compound  symmetry  method  mean distance between the platinum site and the 6 closest atoms [angstrom]
PtGa<sub>2</sub>S<sub>4</sub>  C2/m  rVV10  2.506